Simulation summary

Calculations on NbIrCuAl in P42/mmc with OFR2 yield a theoretical band gap of 0.00 eV.
With r2SCAN meta-GGA, we obtain for Cu4AgAl5 in P4/mmm (-1.2% uniaxial deformation along [110]) a volume of 13.7 Å³/atom.
Calculations on Mn2IrCo2AuAl2 in Imma with DFT (PBEsol) yield an energy of formation of -0.29 eV/atom.
Calculations on MgCu2SiS4 in Pmn21 with r2SCAN meta-GGA yield a hole mass (harmonic mean over directions) of 0.922 m_e.
Calculations on TiNb2Cd in P42/mmc with PET-OMat-S (machine-learned potential) yield an energy of formation of 0.13 eV/atom.
Calculations on Ba2SrPbS4 in P2/m with DFT (PBEsol) (remark: doubtful) yield a hole mass (harmonic mean over directions) of 0.554 m_e.
Calculations on WZrS2Se2 in P3m1 with SCAN (remark: doubtful: it includes the strain energy of another functional's geometry) yield an energy of formation of -0.95 eV/atom.
With DFT (PBEsol), we obtain for La in Im-3m (at 2 GPa) a density of states within about 0.2 eV of the Fermi level of 2.688 states/eV per atom, a mean Fermi velocity of 3.370 10⁵ m/s, an elastic constant C11 of -10.14 GPa, an elastic constant C12 of 56.18 GPa and an elastic constant C44 of 5.17 GPa. In the lab, La (bcc, Im-3m) at ambient pressure shows a C44 of 10 GPa (bcc phase, stabilised by temperature).
Calculations on GePbC2 in P3m1 with rev-vdW-DF2 yield an energy of formation of 1.03 eV/atom.
With DFT (PBEsol), we obtain for CsAgC2 in P42/mmc an elastic constant C33 of 12.85 GPa, an elastic constant C44 of 2.14 GPa and a Poisson's ratio (Hill average) of 0.304.
With r2SCAN meta-GGA, we obtain for V4Pd4AgAu3 in C2 (+0.5% biaxial strain in the (001) plane) (remark: doubtful) an energy relative to the unstrained cell of 0.269 meV/atom and a mean in-plane stress, positive in tension of 0.598 GPa.
With MS2, we obtain for TiWNbC3 in P3m1 a density of states within about 0.2 eV of the Fermi level of 0.357 states/eV per atom.
With DFT (PBEsol), we obtain for Mn2IrCo2PdGa2 in P-4m2 ((001) in-plane biaxial strain of -1.2%) a volume of 12.6 Å³/atom.
Calculations on PtPdGe2 in Pmn21 ((001) in-plane biaxial strain of -0.75%) with r2SCAN meta-GGA yield a lattice constant a of 3.627 Å, a lattice constant b of 5.718 Å, a lattice constant c of 6.238 Å, a density of 11.47 g/cm³, a mean distance to the nearest neighbour of 2.482 Å and a shortest distance from Pt to its first shell of neighbours of 2.489 Å.
Calculations on In2AsPS6 in Pmmm with r2SCAN meta-GGA yield a mean electron mass of 0.68 m_e.
With HSE12s, we obtain for Hf5Zn4Al in P4/mmm a volume of 18.3 Å³/atom.
With PET-OMat-S (machine-learned potential), we obtain for Ta2Hf3CrN6 in C2/m (remark: without LO-TO splitting) a top optical phonon of 569 cm-1.
Calculations on MgTi3N in Pm-3m with WC yield a density of states within about 0.2 eV of the Fermi level of 0.628 states/eV per atom.
Calculations on Ti2CuAl3 in P63/mmc (+2.4% shear strain between [11-20] and [0001]) with PET-OMat-S (machine-learned potential) yield an energy relative to the unstrained cell of 2.160 meV/atom and a shear stress of 1.894 GPa.
With DFT (PBEsol), we obtain for HfTa2CrC3 in R3m a volume of 11.7 Å³/atom.
Calculations on Pb2Sn2HgS5 in Cm with GLLB-SC yield a mean electron mass of 0.34 m_e.
Calculations on Mg3S2Te in Immm with DFT (PBEsol) yield a theoretical smallest direct gap of 0.905 eV.
With r2SCAN+D3(BJ), we obtain for CuBiSeTe in R-3m an energy of formation of -0.20 eV/atom.
Calculations on Co3Ga2In2 in R-3m ((10-10) in-plane biaxial strain of +1.5%) with DFT (PBEsol) yield a volume of 14.9 Å³/atom.
Calculations on CuMn2O4 in Fd-3m (spins up-up-down-down) with WC yield a net moment of 0.00 μB/atom.
With HSE06 hybrid DFT, we obtain for Lu4InGaN2 in P-6m2 (on the lattice of Y4InGaN2) a bulk modulus of 73 GPa.
Calculations on Ni6PdCo in P4/mmm with r2SCAN-L yield a net moment of 0.75 μB/atom.
With r2SCAN+D3(BJ), we obtain for Al6Si5 in R-3c a mean electron mass of 0.25 m_e.
Calculations on NbCu7 in Fm-3m with DFT (PBEsol) yield a bulk modulus of 160 GPa.
Calculations on dibromogermane in C2/c with r2SCAN+D3(BJ) (remark: doubtful) yield a hole mass (harmonic mean over directions) of 2.335 m_e.
With r2SCAN meta-GGA, we obtain for Pb5Mg2Se2Te5 in R3m ((0001) in-plane biaxial strain of +1.5%) an energy relative to the unstrained cell of 2.992 meV/atom and a mean in-plane stress, positive in tension of 1.034 GPa.
With TASK, we obtain for α-ditantalum carbide in P-3m1 (shear strain of +3.38% between the [1-100] and [0001] directions) a mean Fermi velocity of 5.011 10⁵ m/s.